Simulation summary

formula	space group	system	experiment	functional	remark	result
Zr₂Ti₂GeSi	P4mm	-	-	hybrid DFT (HSE06)	-	lowest optical phonon at the zone centre (negative if imaginary) 136.5 cm⁻¹
W3MoS8	P-6m2	-	-	r2SCAN+rVV10	-	lowest optical phonon at the zone centre (negative if imaginary) 17.48 cm⁻¹
1T-PdSe₂	P3̄m1	+2% uniaxial strain along [0001], other dimensions held	-	DFT (r2SCAN)	-	lowest optical phonon at the zone centre (negative if imaginary) 139.5 cm⁻¹
VNi₂Ga	P4/mmm	-	-	PET-OMat-S (machine-learned potential)	-	lowest optical phonon at the zone centre (negative if imaginary) 139.4 cm⁻¹
Mg3BeS2Se2	R3m	-	-	DFT-LDA	-	lowest optical phonon at the zone centre (negative if imaginary) 32.57 cm⁻¹; mean electronic relative permittivity 4.843; long-wavelength refractive index (mean over directions) 2.201; birefringence (extraordinary less ordinary index) -0.019
SrPbFeBiO₆	F4̄3m	-	-	hybrid DFT (HSE06)	not the ground state; doubtful	lowest optical phonon at the zone centre (negative if imaginary) -165.6 cm⁻¹
SrCu₂O₃	Cmmm	-	-	DFT (r2SCAN)	-	lowest optical phonon at the zone centre (negative if imaginary) 120.8 cm⁻¹
GaVO₄	C2/m	-	-	PET-MAD-S 1.6 (machine-learned potential)	-	lowest optical phonon at the zone centre (negative if imaginary) 90.69 cm⁻¹; mean lattice thermal conductivity at 300 K 5.459 W/(m K); mean lattice thermal conductivity at 300 K with a single isotope of each element 5.466 W/(m K)
PbCdSnSe3	P3m1	-	-	DFT (PBEsol)	-	lowest optical phonon at the zone centre (negative if imaginary) 54.44 cm⁻¹
Hf₂Nb₄CN₅	P3m1	-	-	DFT (PBEsol)	-	lowest optical phonon at the zone centre (negative if imaginary) 86.50 cm⁻¹
CdHg₄SeTe₄	R3m	-	-	SevenNet-l3i5 (machine-learned potential)	-	lowest optical phonon at the zone centre (negative if imaginary) 15.99 cm⁻¹
Ga₂PSb	R3m	+1.2% biaxial strain in the (0001) plane	-	MACE-MPA-0 (machine-learned potential)	-	lowest optical phonon at the zone centre (negative if imaginary) 38.66 cm⁻¹
Ge₃Si₆C	Cm	+3% uniaxial strain along [001]	-	DFT (r2SCAN)	-	lowest optical phonon at the zone centre (negative if imaginary) 104.9 cm⁻¹
Hf₂ZnN	R3̄m	-	-	DFT (PBEsol)	-	lowest optical phonon at the zone centre (negative if imaginary) 115.2 cm⁻¹
BiTe₂	C2/m	-	-	DFT (PBEsol)	-	lowest optical phonon at the zone centre (negative if imaginary) 29.63 cm⁻¹
CuAl2-type AgIn₂	-	-1% biaxial strain in the (001) plane	-	DFT (r2SCAN)	-	lowest optical phonon at the zone centre (negative if imaginary) 46.73 cm⁻¹
cassiterite (SnO₂)	-	-3% uniaxial strain along [001], other dimensions held	-	rigid-ion Morse (force field)	-	lowest optical phonon at the zone centre (negative if imaginary) 157.8 cm⁻¹
LaHfNi	P4/nmm	-	-	DFT (PBEsol)	-	lowest optical phonon at the zone centre (negative if imaginary) 62.82 cm⁻¹; resistivity from phonons at 300 K (in the basal plane) 28.12 μΩ cm; resistivity from phonons at 300 K (along c) 20.00 μΩ cm; electron-phonon coupling constant λ 0.481; electrons' mean free path at 300 K 4.842 nm
Ca₂PdO₄	Cmmm	-	-	DFT (PBEsol)	-	lowest optical phonon at the zone centre (negative if imaginary) 128.5 cm⁻¹; mean electronic relative permittivity 4.832; long-wavelength refractive index (mean over directions) 2.198
HfZr₂N	C2	-1% uniaxial strain along [100]	-	DFT (r2SCAN)	-	lowest optical phonon at the zone centre (negative if imaginary) 87.76 cm⁻¹
InGa₃As₄	Pmm2	-1% biaxial strain in the (010) plane	-	DFT (PBEsol)	-	lowest optical phonon at the zone centre (negative if imaginary) 50.86 cm⁻¹
In2TiF6	C2/m	-	-	DFT (r2SCAN)	doubtful: it relaxed to a cell whose proportions differ from the given one's by over 8%	lowest optical phonon at the zone centre (negative if imaginary) 26.28 cm⁻¹; mean electronic relative permittivity 3.612; long-wavelength refractive index (mean over directions) 1.901
TiMoZnAl	Pmmm	-	-	SevenNet-0 (machine-learned potential)	-	lowest optical phonon at the zone centre (negative if imaginary) 99.10 cm⁻¹
LuY₂Cu	P4/mmm	-	-	DFT (PBEsol)	-	lowest optical phonon at the zone centre (negative if imaginary) 84.53 cm⁻¹; resistivity from phonons at 300 K (in the basal plane) 42.75 μΩ cm; resistivity from phonons at 300 K (along c) 117.2 μΩ cm; electron-phonon coupling constant λ 0.592; electrons' mean free path at 300 K 2.517 nm
Ga₅N₂As₂Sb	R3m	-	-	PET-OMAD-S (machine-learned potential)	-	lowest optical phonon at the zone centre (negative if imaginary) 35.84 cm⁻¹
Hg₂Zn₃S₅	R3m	-	-	Stillinger-Weber (force field)	-	lowest optical phonon at the zone centre (negative if imaginary) 33.72 cm⁻¹
CdCN₂	R3̄m	+3% shear strain between [0001] and [11-20]	-	DFT (PBEsol)	-	lowest optical phonon at the zone centre (negative if imaginary) 185.1 cm⁻¹
rhombohedral V₂O₃	-	-2.4% biaxial strain in the (10-10) plane	-	DFT (r2SCAN)	-	lowest optical phonon at the zone centre (negative if imaginary) 226.9 cm⁻¹
MgCdSn2P2As2	P1	-1.5% uniaxial strain along [100]	-	hybrid DFT (HSE06)	-	lowest optical phonon at the zone centre (negative if imaginary) 62.69 cm⁻¹
beta-Ga₂O₃	C2/m	-	thermal conductivity 0.2 W/(cm K) (β)	DFT (PBEsol)	-	lowest optical phonon at the zone centre (negative if imaginary) 105.7 cm⁻¹; mean lattice thermal conductivity at 300 K 16.33 W/(m K); mean lattice thermal conductivity at 300 K with a single isotope of each element 16.49 W/(m K)
Cd₈S₆SeTe	R3m	+2% uniaxial strain along [0001], other dimensions held	-	Stillinger-Weber (force field)	-	lowest optical phonon at the zone centre (negative if imaginary) 28.86 cm⁻¹
Cs₂HOCl	P2₁/m	-	-	r2SCAN+D3(BJ)-ATM	-	lowest optical phonon at the zone centre (negative if imaginary) 28.77 cm⁻¹; mean electronic relative permittivity 2.509; long-wavelength refractive index (mean over directions) 1.584